First-principles data

| Crystal | System | Theory | Remark | Result |
|---|---|---|---|---|
| W(110), with half a layer of O in threefold hollows (2×1) | tricarbonyl(trimethylenemethane)ruthenium adsorbed, 1.13 nm² cell | r2SCAN+rVV10 | not checked against measurements; a bond of the adsorbed molecule is much longer than in the gas; a lower, reacted state exists | adsorption energy of the intact molecule, negative when bound -1.16 eV |
| TiN(111) capped by 1 ML O in the next-layer N positions, with one in three O bearing H | reaction Ru(C6H6)(chd) → Ru(C6H6)* + chd (Ru(C6H6)(chd) = (benzene)(1,3-cyclohexadiene)ruthenium), A = 0.93 nm² per cell | rev-vdW-DF2//r2SCAN+rVV10 | not checked against measurements; a structure isn't fully relaxed | energy change of reaction from isolated reactants to adsorbed products 0.93 eV; energy required to desorb the gaseous product 0.55 eV |
| clean ruthenium (0001) surface | full inhibitor layer of octylphosphonic acid (bound by OctPO3H2 → PC8H18O3* + ½ H2), lateral cell area 1.57 nm², 5.7 molecules per square nanometre | r2SCAN+rVV10 | some protons have moved | surface work function 2.75 eV |
| amorphous Si3N4 with 4.3 NH2 and 4.3 NH per nm² | reaction N-H* + Hf(NMe2)4 → N-Hf(NMe2)3* + HNMe2 (Hf(NMe2)4 = tetrakis(dimethylamido)hafnium) at a full inhibitor layer of benzoic acid (bound by PhCOOH + NH2* → C7H5O2* + NH3; 4.3 per nm²), less one molecule per cell,, 1.16 nm² cell | r2SCAN+rVV10 | one patch of a glass that a learned potential made; the slab has a lower form | shorter of the two reacting H-N distances at the TS 1.28 Å; longer reacting H-N distance at the transition state 1.35 Å; shorter of the two reacting Hf-N distances at the TS 2.18 Å; longer reacting Hf-N distance at the transition state 2.63 Å |
| clean molybdenum (110) surface | reaction [C7H5O2]* + MoO2Cl2 → Cl* + [C7H5O2]MoO2Cl* at a full inhibitor layer of benzoic acid (bound by PhCOOH → C7H5O2* + ½ H2; 2.0 per nm²), at a gas pressure of 10 Pa, in a 1.54 nm² simulation cell | transition-state theory on r2SCAN+rVV10 | not checked against measurements; a lower path may exist; from a constrained structure, not a true saddle; the top may be a constrained point on the way into the layer; with estimated vibrations | Arrhenius Ea of the reaction from the adsorbed state at 400 °C 1.89 eV; lg(A/s⁻¹) for the forward reaction of the adsorbed reactant, T = 400 °C 13.2; base-10 logarithm of the unimolecular rate constant from the adsorbed state in s⁻¹ at 400 °C -0.9; log10(k_rev/s⁻¹) at 400 °C 9.4; log10 of the gross forward rate per site in s⁻¹ at 400 °C, not corrected for the reverse reaction -0.9 |
| Si(100)(2×1) saturated with one NH2/H pair per dimer (all NH2 on one side of the row) | reaction N-H* + HfCl4 → N-HfCl3* + HCl, at a gas pressure of 10 Pa, in a 1.18 nm² simulation cell | transition-state theory on HSE06-D3(BJ)//r2SCAN+rVV10 | r2SCAN+rVV10 missed its lab check on sticking probabilities; with estimated vibrations | base-10 logarithm of the unimolecular rate constant from the adsorbed state in s⁻¹ at 250 °C 2.3 |
| amorphous SiO2 film surface with an areal OH density of 4.1/nm² | reaction [C4H12NSi]* + Mo(MeCp)(CO)2(NO) → [C4H12NSi]Mo(MeCp)(CO)(NO)* + CO (Mo(MeCp)(CO)2(NO) = dicarbonyl(methylcyclopentadienyl)(nitrosyl)molybdenum) at a full inhibitor layer of bis(dimethylamino)dimethylsilane (bound by SiMe2(NMe2)2 + H* → SiC4H12N* + C2H7N; 2.1 per nm²), less one molecule per cell,, at a gas pressure of 10 Pa, in a 1.45 nm² simulation cell | transition-state theory on ωB97M-V//r2SCAN+rVV10 | not checked against measurements; an unconfirmed saddle; one patch of a glass that a learned potential made; the reference layer relaxed to a lower form; the slab has a lower form; with estimated vibrations | base-10 logarithm of the unimolecular rate constant from the adsorbed state in s⁻¹ at 250 °C -8.7 |
| amorphous HfO2 with 6.7 OH per nm² | reaction O-H* + ZnEt2 → O-ZnEt* + C2H6 (ZnEt2 = diethylzinc) at a full inhibitor layer of (dimethylamino)trimethylsilane (bound by SiMe3(NMe2) + H* → SiC3H9* + C2H7N; 2.5 per nm²), 1.19 nm² cell, gas at 10 Pa | transition-state theory on rev-vdW-DF2//r2SCAN+rVV10 | not checked against measurements; one patch of a glass that a learned potential made; with estimated vibrations | log10(net TOF / s⁻¹) at 150 °C, without competing reactions -4.6; log10(net TOF / s⁻¹) at 250 °C, without competing reactions -4.1; log10(net TOF / s⁻¹) at 350 °C, without competing reactions -3.7 |
| clean copper (111) surface | reaction Mo(C6H6)2 → Mo(C6H6)* + C6H6*, A = 0.88 nm² per cell | rev-vdW-DF2//r2SCAN+rVV10 | r2SCAN+rVV10 missed its lab check on barriers; a lower path may exist; a structure isn't fully relaxed; crowded by its periodic images | apparent barrier (transition state vs. separated reactants) 0.92 eV |
| Cu2O(100) with 5.6 bridging OH per nm² (a model of copper's native oxide), carrying the product of O-H* + MoOCl4 → O-MoOCl3* + HCl | H2 adsorbed, 1.43 nm² cell | transition-state theory on optB88-vdW//r2SCAN+rVV10 | not checked against measurements; the precursor's own reaction is doubtful | activation energy of non-dissociative desorption at 250 °C (Arrhenius) 0.03 eV; log10 of the rate constant for non-dissociative desorption in s⁻¹ at 150 °C 12.0; log10 of the rate constant for non-dissociative desorption in s⁻¹ at 250 °C 12.0; log10 of the rate constant for non-dissociative desorption in s⁻¹ at 350 °C 12.1; log10 of the rate constant for non-dissociative desorption in s⁻¹ at 450 °C 12.1 |
| clean rhodium (111) surface | reaction [C6H6N]* + MoO2Cl2 → Cl* + [C6H6N]MoO2Cl at a full inhibitor layer of aniline (bound by aniline → C6H6N* + ½ H2; 3.0 per nm²), at a gas pressure of 10 Pa, in a 0.99 nm² simulation cell | transition-state theory on optB88-vdW//r2SCAN+rVV10 | not checked against measurements; an unconfirmed saddle; its electronic state is in doubt; r2SCAN+rVV10's magnetism here may be an artefact; the separated products may be too high; with estimated vibrations | log10(net TOF / s⁻¹) at 250 °C, without competing reactions 0.3; log10(net TOF / s⁻¹) at 400 °C, without competing reactions 0.2; log10(net TOF / s⁻¹) at 550 °C, without competing reactions 0.2 |